DFT results

Q: What does Boltzmann equation in PET-MAD, on a structure that the potential relaxed and DFT didn't give for LaLuSe₃ [Cmcm] (temperature: 300)?
A: The average phonon thermal conductivity at 300 K from Boltzmann transport with an ML potential is 2.26 W m⁻¹ K⁻¹, the lattice thermal conductivity along the most conductive direction at 300 K from the Boltzmann transport equation with a machine-learned potential is 3.02 W m⁻¹ K⁻¹, the lattice thermal conductivity along the least conductive direction at 300 K (BTE, machine-learned potential) is 1.80 W m⁻¹ K⁻¹, the anisotropy factor κ_lat(max)/κ_lat(min) at T = 300 K from the BTE with MLIP force constants is 1.67, the average isotopically pure lattice thermal conductivity at 300 K (BTE, machine-learning potential) is 2.30 W m⁻¹ K⁻¹ and the mean frequency-normalised phonon linewidth at 300 K from MLIP-based Boltzmann transport is 1.5 %.

Task: estimate the Boltzmann equation in PET-MAD, on a structure that the potential relaxed and DFT didn't result for La₂ZnSe₂Br₄ [C2] (temperature: 300).
Answer: average phonon thermal conductivity at 300 K from Boltzmann transport with an ML potential 1.23 W m⁻¹ K⁻¹, lattice thermal conductivity along the most conductive direction at 300 K from the Boltzmann transport equation with a machine-learned potential 1.48 W m⁻¹ K⁻¹, lattice thermal conductivity along the least conductive direction at 300 K (BTE, machine-learned potential) 0.83 W m⁻¹ K⁻¹, anisotropy factor κ_lat(max)/κ_lat(min) at T = 300 K from the BTE with MLIP force constants 1.78, average isotopically pure lattice thermal conductivity at 300 K (BTE, machine-learning potential) 1.23 W m⁻¹ K⁻¹ and mean frequency-normalised phonon linewidth at 300 K from MLIP-based Boltzmann transport 2.8 %

Task: estimate the Boltzmann equation in PET-MAD, on a structure that the potential relaxed and DFT didn't result for K₂AgP [Cmcm] (temperature: 300).
Answer: average phonon thermal conductivity at 300 K from Boltzmann transport with an ML potential 1.53 W m⁻¹ K⁻¹, lattice thermal conductivity along the most conductive direction at 300 K from the Boltzmann transport equation with a machine-learned potential 1.94 W m⁻¹ K⁻¹, lattice thermal conductivity along the least conductive direction at 300 K (BTE, machine-learned potential) 1.26 W m⁻¹ K⁻¹, anisotropy factor κ_lat(max)/κ_lat(min) at T = 300 K from the BTE with MLIP force constants 1.54, average isotopically pure lattice thermal conductivity at 300 K (BTE, machine-learning potential) 1.53 W m⁻¹ K⁻¹ and mean frequency-normalised phonon linewidth at 300 K from MLIP-based Boltzmann transport 3.3 %

Task: estimate the Boltzmann equation in PET-MAD, on a structure that the potential relaxed and DFT didn't result for ordered NaNbTe₀.₅S₁.₅ [R3m] (temperature: 300).
Answer: average phonon thermal conductivity at 300 K from Boltzmann transport with an ML potential 7.47 W m⁻¹ K⁻¹, average isotopically pure lattice thermal conductivity at 300 K (BTE, machine-learning potential) 7.59 W m⁻¹ K⁻¹, mean frequency-normalised phonon linewidth at 300 K from MLIP-based Boltzmann transport 1.0 %, off-diagonal fraction κ_OD/κ_L at 300 K (phonon Boltzmann transport, MLFF) 2 %, 4ph share of the total scattering rate of heat-carrying phonons at 300 K (phonon BTE with an ML potential) 9 % and phonon mean free path at 50% cumulative lattice thermal conductivity at 300 K (BTE, machine-learning potential) 28.8 nm

Task: estimate the Boltzmann equation in PET-MAD, on a structure that the potential relaxed and DFT didn't result for Na₂ThP₂ [P3̄m1] (temperature: 300).
Answer: average phonon thermal conductivity at 300 K from Boltzmann transport with an ML potential 4.71 W m⁻¹ K⁻¹, lattice thermal conductivity along the most conductive direction at 300 K from the Boltzmann transport equation with a machine-learned potential 5.90 W m⁻¹ K⁻¹, lattice thermal conductivity along the least conductive direction at 300 K (BTE, machine-learned potential) 2.33 W m⁻¹ K⁻¹, anisotropy factor κ_lat(max)/κ_lat(min) at T = 300 K from the BTE with MLIP force constants 2.53, average isotopically pure lattice thermal conductivity at 300 K (BTE, machine-learning potential) 4.71 W m⁻¹ K⁻¹ and mean frequency-normalised phonon linewidth at 300 K from MLIP-based Boltzmann transport 1.3 %

Task: estimate the Boltzmann equation in PET-MAD, on a structure that the potential relaxed and DFT didn't result for spinel ZnSc₂Se₄ (temperature: 300, grain: 50).
Answer: average phonon thermal conductivity at 300 K from Boltzmann transport with an ML potential 7.09 W m⁻¹ K⁻¹, lattice thermal conductivity along the most conductive direction at 300 K from the Boltzmann transport equation with a machine-learned potential 7.09 W m⁻¹ K⁻¹, lattice thermal conductivity along the least conductive direction at 300 K (BTE, machine-learned potential) 7.09 W m⁻¹ K⁻¹, anisotropy factor κ_lat(max)/κ_lat(min) at T = 300 K from the BTE with MLIP force constants 1.00, average isotopically pure lattice thermal conductivity at 300 K (BTE, machine-learning potential) 7.23 W m⁻¹ K⁻¹ and mean frequency-normalised phonon linewidth at 300 K from MLIP-based Boltzmann transport 1.2 %

Q: What does Boltzmann equation in PET-MAD, on a structure that the potential relaxed and DFT didn't give for Mg2TiO4 [R3m] (temperature: 300)?
A: The average phonon thermal conductivity at 300 K from Boltzmann transport with an ML potential is 15.18 W m⁻¹ K⁻¹, the lattice thermal conductivity along the most conductive direction at 300 K from the Boltzmann transport equation with a machine-learned potential is 15.85 W m⁻¹ K⁻¹, the lattice thermal conductivity along the least conductive direction at 300 K (BTE, machine-learned potential) is 14.84 W m⁻¹ K⁻¹, the anisotropy factor κ_lat(max)/κ_lat(min) at T = 300 K from the BTE with MLIP force constants is 1.07, the average isotopically pure lattice thermal conductivity at 300 K (BTE, machine-learning potential) is 15.39 W m⁻¹ K⁻¹ and the mean frequency-normalised phonon linewidth at 300 K from MLIP-based Boltzmann transport is 1.1 %.

Q: What does Boltzmann equation in PET-MAD, on a structure that the potential relaxed and DFT didn't give for SrRh2O4 [P21/m] (temperature: 300)?
A: The average phonon thermal conductivity at 300 K from Boltzmann transport with an ML potential is 19.95 W m⁻¹ K⁻¹, the lattice thermal conductivity along the most conductive direction at 300 K from the Boltzmann transport equation with a machine-learned potential is 25.90 W m⁻¹ K⁻¹, the lattice thermal conductivity along the least conductive direction at 300 K (BTE, machine-learned potential) is 10.1 W m⁻¹ K⁻¹, the anisotropy factor κ_lat(max)/κ_lat(min) at T = 300 K from the BTE with MLIP force constants is 2.56, the average isotopically pure lattice thermal conductivity at 300 K (BTE, machine-learning potential) is 20.05 W m⁻¹ K⁻¹ and the mean frequency-normalised phonon linewidth at 300 K from MLIP-based Boltzmann transport is 0.6 %.